Calculated properties

| Crystal | Space group | Case | experimental value | Method | Remark | Electron affinity χ [eV] |
|---|---|---|---|---|---|---|
| Al<sub>4</sub>PAs<sub>2</sub>Sb | Cm | (010) facet, d<sub>slab</sub> = 8.1 Å | - | LDA | - | 4.51 |
| Ca<sub>2</sub>SrPBi | P4/mmm | (110) facet, d<sub>slab</sub> = 9.2 Å | - | PBE | - | 3.39 |
| CrPS4 | - | sheet | - | HSE06 | - | 4.26 |
| Hf3TiS8 | P2/m | sheet, 2 layers | - | r2SCAN+D3(BJ) | - | 5.62 |
| Bi2O2Se | I4/mmm | (101) surface, 3.7 Å film | - | PBEsol | - | 3.44 |
| CrMgO<sub>4</sub> | I4<sub>1</sub>/amd | (110) facet, d<sub>slab</sub> = 7.0 Å | - | AM05 | doubtful | 5.44 |
| rutile HfO<sub>2</sub> | - | (001) facet, d<sub>slab</sub> = 4.8 Å | HfO2 (phase not stated): electron affinity 2.5 eV | PBEsol | - | 2.22 |
| Y<sub>3</sub>Si<sub>2</sub>I | P-3m1 | (11-20) facet, d<sub>slab</sub> = 4.1 Å | - | PBE | - | 2.96 |